{"formula": "AuGaMg₄", "sg": "I422", "xc": "PET-OMat-S (machine-learned potential)", "E_form [eV per atom]": -0.29}